First-principles data

ZrTa5C6 [C2/m] was studied in r2SCAN, where its principal EFG component V_zz at the Zr site equals -0.56 ×10²¹ V/m², its EFG asymmetry (Zr) equals 0.39, its size of the Zr NMR quadrupolar coupling C_Q equals 2.38 MHz and its highest Zr NQR frequency equals 0.695 MHz.
Hg3AsO4 [P21/c] was studied in r2SCAN, where its formation energy from the elements equals -0.8 eV/atom.